Calculated properties

amorphous In-Zn oxide (In:Zn = 1:2), O atom (bonded to 2 In and 2 Zn; 2.88 Å from the defect) at interstitial H (charge -1; as H on metal; nearest metals Zn at 1.8 Å, In at 2.0 Å, Zn at 2.8 Å, Zn at 3.0 Å and In at 3.0 Å) by LAK on r2SCAN geometries (remark: such values missed their lab check; a learned potential made the glass; usually not the lowest form at this charge) → electric quadrupole coupling constant C_Q of the O-17 nucleus 2.64 MHz
uncoated beta-Ga2O3(010), ordered monolayer of the alcohol C12H26O (R-OH → RO* + H*, R = dodecyl, H* on a surface anion) by rev-vdW-DF2 (remark: not checked against measurements; the uncoated surface has a lower, rebuilt form; a small difference, which magnifies errors) → differential reaction energy per molecule from 2.91 to 4.37 molecules/nm² (negative = favorable) -2.3 eV